[PBEsol ΔSCF on r2SCAN+rVV10 geometries] hydroxylated monoclinic ZrO2 (-111) facet with 4.5 μ-OH groups per nm², surface Zr atom (bonded to 6 O, and to B of the adsorbate; 1.5 Å below the adsorbate-free surface's top heavy atom) beside reacted B2H6 (rearranged), surface coverage 0.75 nm⁻² (remark: its lab check passed, but had no case like this; its calibration, in a metal, may not carry over; other products may be lower; less sure for a transition metal in a compound): EB(Zr 3d5/2) (adsorbate-free surface E_vac = 0, calibrated to one experimental line) = 186.05 eV